Calculated properties

compound; symmetry; system; method; remark; orientationally averaged effective hole mass (harmonic average) [mₑ]
ScYS3; R3c, rhombohedral; -; TASK; -; 0.636
Na4Zr2Se3S3; Cm, monoclinic; -; HSE06 hybrid DFT; doubtful; 0.665
Bi3SbIn4O12; Pm; -; HSE06 hybrid DFT; doubtful; 2.974
BaAs2Bi; C2/m; -; LMBJ; -; 0.838
LiNbO3-type magnesium titanate; R3c, rhombohedral; -; DFT-LDA; -; 1.740
AuSeO3; P-1, triclinic; -; r2SCAN+D3(BJ); doubtful; 1.100
CsRbPb2Br6; Pmn21; -; optB86b-vdW; -; 1.532
CdGa2S3Se; P1, triclinic; -; r2SCAN meta-GGA; -; 0.556
HfSnS4; Pnc2, orthorhombic; -; MS-B86bl; doubtful: the gap is so narrow that the bands may be inverted; 0.366
KNaSb2O4; C2; -; DFT (PBEsol); doubtful; 1.348
magnesium cyanamide; R-3m, rhombohedral; at 4 GPa; DFT (PBEsol); -; 1.133
B4PAs2Sb; R3m; -; DFT-LDA; -; 0.284